Q: What does r²SCAN give for OsURbO6 (Imma, No. 74)?
A: The 4p orbital population per Rb atom (occupied states) is 6.0, the centroid of the occupied Rb 4p PDOS (E_VBM = 0) is -10.80 eV, the 6d orbital population per U atom (occupied states) is 1.7, the centroid of the occupied U 6d PDOS (E_VBM = 0) is -4.67 eV, the 5f orbital population per U atom (occupied states) is 2.5 and the centroid of the occupied U 5f PDOS (E_VBM = 0) is -3.18 eV.

Q: What does r²SCAN give for Ga2Ir4FeMg (P4/mmm, No. 123)?
A: The 4p orbital population per Ga atom (occupied states) is 2.5 and the Ga 4p-band center vs. EF (occupied states) is -4.61 eV.

Task: estimate the r²SCAN result for Sr3Sc2Se6O18 (R-3c, No. 167).
Answer: 3d orbital population per Sc atom (occupied states) 1.1, centroid of the occupied Sc 3d PDOS (E_VBM = 0) -3.22 eV, 4p orbital population per Se atom (occupied states) 2.1, centroid of the occupied Se 4p PDOS (E_VBM = 0) -4.71 eV, 2p orbital population per O atom (occupied states) 4.9 and centroid of the occupied O 2p PDOS (E_VBM = 0) -2.48 eV

Task: estimate the r²SCAN result for CsCl-type TlTb.
Answer: 5d orbital population per Tb atom (occupied states) 2.1, Tb 5d-band center vs. EF (occupied states) -2.07 eV, 6s orbital population per Tl atom (occupied states) 1.3, Tl 6s-band center vs. EF (occupied states) -7.05 eV, 6p orbital population per Tl atom (occupied states) 2.1 and Tl 6p-band center vs. EF (occupied states) -2.05 eV